Cs2NaGaF6 (R-3m): theory against experiment

Lattice constant a
- experiment: 6.22 Å (12L elpasolite, Cs2NaCrF6 type)
- calculated, r2SCAN: 6.227 Å
- calculated, HSE06: 6.287 Å

Lattice constant c
- experiment: 30.19 Å (12L elpasolite, Cs2NaCrF6 type)
- calculated, HSE06: 30.51 Å
- calculated, r2SCAN: 30.17 Å